| crystal | case | theory | remark | band shift due to the defect at cation plane 1, relative to EF [eV] | band shift due to the defect at cation plane 2, relative to EF [eV] | band shift due to the defect at cation plane 3, relative to EF [eV] | band shift due to the defect at cation plane 4, relative to EF [eV] | band shift due to the defect at cation plane 5, relative to EF [eV] | band shift due to the defect at cation plane 6, relative to EF [eV] |
|---|---|---|---|---|---|---|---|---|---|
| polar Pca2_1 Hf₀.₅Zr₀.₅O₂(111) slab between the (0001) faces of two ruthenium electrodes shorted together | 6 cation planes thick, ordered alloy, hcp Ru strained to fit the film, abrupt single-domain model, polarization counted from cubic fluorite, polarized from bottom to top, with one added O atom just under cation plane 3 from the bottom (by its place in the cubic fluorite), one per 45 Å², neutral cell, planes counted from the interface that the polarization points away from | r2SCAN+rVV10 | not checked against measurements; the defect may be spread over several sites | 0.22 | 0.39 | 0.31 | 0.19 | 0.12 | 0.04 |
| short-circuited Ir(111)/wurtzite Al₀.₆₇Sc₀.₃₃N(0001)/Ir(111) capacitor | 8 cation planes thick, ordered alloy with zigzag chains of the rarer cation, fcc Ir strained to fit the film, abrupt single-domain model, polarized from bottom to top, with one N moved from the film's outermost layer into the electrode at the bottom interface, one per 55 Å², neutral cell, planes counted from the interface that the polarization points away from | r2SCAN+rVV10 | not checked against measurements | -0.31 | -0.06 | 0.02 | 0.01 | 0.00 | -0.01 |